First-principles data

Formula & Symmetry & System & Method & Result \\
\hline
CdInSbTe & #160 & - & DD-RSH-CAM with spin-orbit coupling & calculated DD-RSH-CAM E$_g$(min. direct) − E$_g$(fundamental) 0.00 eV \\
ReTiW$_2$ & #71 & (112) facet & RPBE & RPBE-calculated oxygen adsorption energy ΔE_O* -1.881 eV \\